Calculated properties

According to rev-vdW-DF2//r2SCAN+rVV10, the reaction Ru(tmm)(CO)3 → Ru(tmm)(CO)2* + CO* (Ru(tmm)(CO)3 = tricarbonyl(trimethylenemethane)ruthenium) at a full inhibitor layer of p-toluidine (bound by toluidine → C7H8N* + ½ H2; 1.9 per nm²) on bare Ru(0001) (1.57 nm² cell) (remark: not checked against measurements; from a constrained structure, not a true saddle; the inhibitors move aside, over an unknown barrier; the top may be a constrained point on the way into the layer) has a transition-state energy referenced to the reactants at infinite separation of 0.75 eV and a shift of the transition-state energy by the inhibitor, inhibited less uninhibited surface, each at its best site of 4.09 eV.
According to HSE06-D3(BJ)//r2SCAN+rVV10, the reaction Hf(NMe2)4 → HfC8H24N4(H)* (in which the surface's O-H bond parts, with what it took from the surface in brackets; Hf(NMe2)4 = tetrakis(dimethylamido)hafnium) at a full inhibitor layer of 1-octanethiol (bound by OctSH + OH* → C8H17S* + H2O; 4.2 per nm²), less one molecule per cell, on non-crystalline HfO₂ with 6.7 surface OH groups per square nanometer (1.19 nm² supercell) (remark: not checked against measurements; one patch of a glass that a learned potential made) has a final-state energy with products adsorbed, relative to reactants at infinite separation of -1.47 eV.
At the transition-state theory on HSE06-D3(BJ)//r2SCAN+rVV10 level, H2 adsorbed on amorphous WO3 with 4.1 OH per nm² (a model of tungsten's native oxide), carrying the product of O-H* + Ru(dmpd)2 → O-Ru(dmpd)* + Hdmpd (1.46 nm² cell, gas at 10 Pa) (remark: not checked against measurements; one patch of a glass that a learned potential made; the precursor's own reaction is doubtful) shows a log10 θ_mol,eq (fractional, non-reactive) at 250 °C of -5.7.
According to rev-vdW-DF2//r2SCAN+rVV10, the reaction [C8H17O3P]H* + MoO2Cl2 → [C8H17O3P]MoO2Cl* + HCl at a full inhibitor layer of octylphosphonic acid (bound by OctPO3H2 → OctPO3H2*; 4.5 per nm²) on amorphous Al2O3 with 7.2 OH per nm² (1.11 nm² cell) (remark: not checked against measurements; a chelated product may be lower; one patch of a glass that a learned potential made; the reference layer relaxed to a lower form; the slab has a lower form) has a reaction energy to the fully separated products, referenced to the separated reactants of 1.38 eV.
According to r2SCAN+rVV10, (1,3-cyclohexadiene)(p-cymene)ruthenium adsorbed on a full inhibitor layer of butanethiol (bound by BuSH → C4H9S* + ½ H2; 5.6 per nm²) on clean TiN(100) (1.78 nm² supercell) (remark: its electronic state is in doubt; the reference layer relaxed to a lower form) has a nearest-neighbour distance from the molecule's H to inhibitor C of 2.68 Å, a vertical position of the precursor's Ru atom relative to the topmost non-hydrogen atom of the unperturbed layer, positive above of 4.1 Å and a q_Bader of the adsorbed molecule of 0.00 e.
At the rev-vdW-DF2//r2SCAN+rVV10 level, (1,3-cyclohexadiene)(methylcyclopentadienyl)iridium adsorbed on clean Cu(111) (0.88 nm² supercell) (remark: this method missed its lab check on desorption) shows a molecular adsorption energy (negative if bound) of -0.67 eV.
According to transition-state theory on rev-vdW-DF2//r2SCAN+rVV10, HfCl4 adsorbed on a full inhibitor layer of benzoic acid (bound by PhCOOH → C7H5O2* + ½ H2; 2.0 per nm²) on bare W(110) (1.48 nm² cell) (remark: not checked against measurements; the inhibitors move aside, over an unknown barrier; with estimated vibrations) has an Arrhenius activation energy of molecular desorption at 250 °C of 0.62 eV, a log10(k_des/s⁻¹) for molecular desorption at 150 °C of 10.9 and a log10(k_des/s⁻¹) for molecular desorption at 250 °C of 12.3.
At the HSE06-D3(BJ)//r2SCAN+rVV10 level, the reaction O-H* + Ru(EtCp)2 → O-Ru(EtCp)* + EtCpH (Ru(EtCp)2 = bis(ethylcyclopentadienyl)ruthenium) at a full inhibitor layer of aniline (bound by aniline + OH* → C6H6N* + H2O; 2.7 per nm²) on amorphous MoO3 with 4.1 OH per nm² (a model of molybdenum's native oxide) (1.46 nm² cell) (remark: not checked against measurements; a surface atom is drawn up, over an unknown barrier; one patch of a glass that a learned potential made) shows a final-state energy with products adsorbed, relative to reactants at infinite separation of 1.05 eV and a reaction energy to the fully separated products, referenced to the separated reactants of 2.20 eV.
According to transition-state theory on optB88-vdW//r2SCAN+rVV10, the reaction OH* + Si(nBu)(OH)3 → C4H11O3Si* + H2O (Si(nBu)(OH)3 = butyltrihydroxysilane) on methylated amorphous SiO2 (a model of SiOCH), with 2.8 Si-CH3 and 1.4 OH per nm² (1.45 nm² cell, gas at 10 Pa) (remark: r2SCAN+rVV10 missed its lab check on sticking probabilities; one patch of a glass that a learned potential made; the slab may have a lower form) has a log10 of the first-order rate constant for reaction of the adsorbed species, in s⁻¹, at 250 °C of -2.4.
At the transition-state theory on optB88-vdW//r2SCAN+rVV10 level, the reaction [C4H7O]* + Hf(NMe2)4 → NMe2* + [C4H7O]Hf(NMe2)3* (Hf(NMe2)4 = tetrakis(dimethylamido)hafnium) at a full inhibitor layer of butanal (bound by butanal → C4H7O* + ½ H2; 6.1 per nm²) on clean Co(0001) (1.47 nm² periodic slab, gas held at 10 Pa) (remark: not checked against measurements; from a constrained structure, not a true saddle; with estimated vibrations) shows a log10 of the first-order rate constant for reaction of the adsorbed species, in s⁻¹, at 250 °C of -58.5.
At the transition-state theory on r2SCAN+rVV10 level, triisobutylaluminium adsorbed on a full inhibitor layer of aniline (bound by aniline → C6H6N* + ½ H2; 2.6 per nm²) on clean Mo(110) (1.54 nm² supercell) (remark: not checked against measurements; with estimated vibrations) shows an Arrhenius activation energy of molecular desorption at 250 °C of 1.03 eV, a lg(A/s⁻¹) for desorption of the undissociated molecule, T = 250 °C of 19.4, a log10(k_des/s⁻¹) for molecular desorption at 150 °C of 7.1, a log10(k_des/s⁻¹) for molecular desorption at 250 °C of 9.5 and a log10(k_des/s⁻¹) for molecular desorption at 350 °C of 11.1.
At the transition-state theory on r2SCAN+rVV10 level, tetrakis(dimethylamido)hafnium adsorbed on a full inhibitor layer of phenol (bound by phenol → C6H5O* + H*; 1.7 per nm²) on amorphous Si3N4 with 4.3 NH2 and 4.3 NH per nm² (1.16 nm² cell, gas at 10 Pa) (remark: not checked against measurements; one patch of a glass that a learned potential made; the slab has a lower form; with estimated vibrations) shows a log10 θ_mol,eq (fractional, non-reactive) at 250 °C of -5.2.
According to transition-state theory on rev-vdW-DF2//r2SCAN+rVV10, bis(ethylcyclopentadienyl)ruthenium adsorbed on a full inhibitor layer of butanethiol (bound by BuSH + NH2* → C4H9S* + NH3; 3.4 per nm²), less one molecule per cell, on Si(100)-(2×1), with one NH2 and one H on each dimer, and every NH2 on the same side of the row (1.18 nm² cell, gas at 10 Pa) (remark: not checked against measurements; crowded by its periodic images; with estimated vibrations) has a log10 θ_mol,eq (fractional, non-reactive) at 250 °C of -5.0.